Task: estimate the CCSD(T)//ωB97X-D3(BJ) result for the gas-phase dissociation SiCl3(OMe) → SiCl2(OMe) + Cl (remark: not checked against measurements).
Answer: dissociation energy at 0 K 4.84 eV

Q: What does ωB97M-V//ωB97X-D3(BJ) give for vapor-phase ZrCl3(OSiH3) splitting into neutral ZrCl3 and SiH3O fragments (remark: not checked against measurements)?
A: The dissociation energy at 0 K is 5.65 eV.

Task: estimate the PBE0-D3(BJ)//ωB97X-D3(BJ) result for the gas-phase dissociation AlCl2(NMe3) → AlCl(NMe3) + Cl (remark: not checked against measurements).
Answer: dissociation energy at 0 K 3.86 eV

Task: estimate the ωB97M-V//ωB97X-D3(BJ) result for the reaction BeCl(g) → Be(g) + Cl(g) (remark: not checked against measurements).
Answer: dissociation energy at 0 K 3.85 eV